DFT results

Crystal, Symmetry, Case, Functional, Result
NiSn8, P-62m, -, PBEsol, second-order elastic constant C33 84.94 GPa; second-order elastic constant C44 13.79 GPa; polycrystalline Poisson's ratio ν (Hill average) 0.399; polycrystalline longitudinal sound velocity 3.039 km/s; vt (polycrystal) 1.246 km/s; elastic Debye temperature θD 144.3 K
magnesium telluride, R3m, -, PBE0-1/3, second-order elastic constant C33 62.74 GPa; second-order elastic constant C44 11.82 GPa; polycrystalline Poisson's ratio ν (Hill average) 0.342; polycrystalline longitudinal sound velocity 3.868 km/s; vt (polycrystal) 1.896 km/s; elastic Debye temperature θD 196.6 K
Ti2MnIr2CoAl2, P-4m2, -, PBEsol, second-order elastic constant C33 349.3 GPa; second-order elastic constant C44 130.4 GPa; largest atomic spin magnetic moment 0.310 Bohr magnetons; polycrystalline Poisson's ratio ν (Hill average) 0.276; polycrystalline longitudinal sound velocity 6.075 km/s; vt (polycrystal) 3.381 km/s
Sc4Bi2PSe, P4/mmm, -, HSE06, second-order elastic constant C33 175.7 GPa; second-order elastic constant C44 36.23 GPa; polycrystalline Poisson's ratio ν (Hill average) 0.243; polycrystalline longitudinal sound velocity 4.754 km/s; vt (polycrystal) 2.770 km/s; elastic Debye temperature θD 320.4 K
Ca4SbSe2Cl, I4/mmm, fixed Ca4AsSe2Cl cell, HSE06, second-order elastic constant C33 90.95 GPa; second-order elastic constant C44 22.63 GPa; polycrystalline Poisson's ratio ν (Hill average) 0.249; polycrystalline longitudinal sound velocity 5.023 km/s; vt (polycrystal) 2.904 km/s; elastic Debye temperature θD 322.9 K
LiAgPb2Te2F2, P-4m2, -, PBEsol, second-order elastic constant C33 60.52 GPa; second-order elastic constant C44 23.25 GPa; polycrystalline Poisson's ratio ν (Hill average) 0.331; polycrystalline longitudinal sound velocity 3.194 km/s; vt (polycrystal) 1.604 km/s; elastic Debye temperature θD 192.4 K
Ti2SSeTe2, R3m, -, r2SCAN+rVV10, second-order elastic constant C33 40.20 GPa; second-order elastic constant C44 11.34 GPa; polycrystalline Poisson's ratio ν (Hill average) 0.244
Cs2NaP, P6_3/mmc, fixed Rb2NaP cell, PBEsol, second-order elastic constant C33 37.12 GPa; second-order elastic constant C44 14.65 GPa; polycrystalline Poisson's ratio ν (Hill average) 0.294; polycrystalline longitudinal sound velocity 3.125 km/s; vt (polycrystal) 1.688 km/s; elastic Debye temperature θD 174.8 K
Tl2CdPbS4, I-42m, -, PBEsol, second-order elastic constant C33 83.73 GPa; second-order elastic constant C44 9.96 GPa; polycrystalline Poisson's ratio ν (Hill average) 0.309; polycrystalline longitudinal sound velocity 2.634 km/s; vt (polycrystal) 1.385 km/s; elastic Debye temperature θD 157.7 K
CaBi4O6Br2, I4/mmm, -, r2SCAN+D3(BJ), second-order elastic constant C33 34.39 GPa; second-order elastic constant C44 23.89 GPa; polycrystalline Poisson's ratio ν (Hill average) 0.230
Sc3Sb2Te, P-3m1, -, r2SCAN, second-order elastic constant C33 107.1 GPa; second-order elastic constant C44 54.22 GPa; polycrystalline Poisson's ratio ν (Hill average) 0.244; polycrystalline longitudinal sound velocity 4.741 km/s; vt (polycrystal) 2.758 km/s; elastic Debye temperature θD 309.4 K
hafnium ditelluride, P6_3mc, -, rev-vdW-DF2, second-order elastic constant C33 35.06 GPa; second-order elastic constant C44 9.60 GPa; polycrystalline Poisson's ratio ν (Hill average) 0.235